Computed values

compound  system  theory  remark  result
pristine Si(001)(2×1)  band of the Si-H stretch of SiH bonded to two Cl and Ge (one mode per cell) at the reacting site after the step SiH2Cl2(g) → SiHCl2* + H* (at the two atoms of one dimer (bare Ge and bare Ge)), in-plane cell area of 2.4 nm²  r2SCAN+rVV10  the product may have lower forms  mean length of the bonds involved in the stretch 1.481 Å; Cartesian force constant of the bonded pair projected onto the bond axis 17.0 eV/Å²
α-cristobalite SiO$_2$(101) with a single-silanol density of 4.9 nm⁻²  band of the N-H stretch of NH bonded to Hf and N (one mode per cell) at the reacting site after the step O-HfCl3* + N2H4 → O-HfCl2(NHNH2)* + HCl (earlier: HfCl4 binds at O-H and loses Cl as HCl), in-plane cell area of 1.6 nm²  rev-vdW-DF2  the product may have lower forms  mean length of the bonds involved in the stretch 1.024 Å